Calculated properties

Formula; Space group; Functional; E_f [eV per atom]
BaSc₇Sb₄S₄; Pmmm; PBEsol; -1.43
perovskite Mn₂FeSbO₆; -; r2SCAN+U; -1.83
Zn₂Rh₃O₈; R3̄m; r²SCAN; -1.05
Ta16W16O87Te; R3m; r2SCAN+rVV10; -2.62
Sc₂RuGa; Fm3̄m; r²SCAN; -0.64
InGaI3; R-3; r2SCAN+rVV10; -0.51
ordered K₀.₈₇₅Li₀.₁₂₅Si; Pa3̄; r2SCAN+rVV10; -0.17
W₇N₈; Ama2; r²SCAN; -0.20
RbBa₃Zr₄O₁₂; Im3̄m; r²SCAN; -3.36
Zn₃Sn₃As₂P₄; I4̄2d; r2SCAN+rVV10; -0.26
Li17Mg18Ni4; I4/mmm; PBEsol; -0.03
Sc3CH3F8; Cm; r²SCAN; -3.08
HfNi₁₄Si; P4/mmm; r²SCAN; -0.15
Ca₄HfN₄; I4̄2m; r2SCANh; -1.02
NaLi₁₂Cu₅Sn₆; P3m1; r²SCAN; -0.30
CaNi₂In₂; C2/m; r²SCAN; -0.29
CsPt₄Ga₃; P4/mmm; r2SCAN+rVV10; -0.47
RaHfS₃; Pnma; r2SCAN+rVV10; -2.11
RbNaCaLu₄O₈; Cmc2₁; r²SCAN; -3.25
CdBe₄Te₅; I4̄m2; r2SCAN+rVV10; -0.44
SnTa₃S₆; P6₃/mcm; r²SCAN; -1.14
Hf₂Zr₂NbC₄N; P6₃/mmc; r²SCAN; -1.18
OsInGa2; P42nm; r2SCAN+rVV10; -0.15
La3AcTi4O14; R-3m; r2SCAN+U; -3.59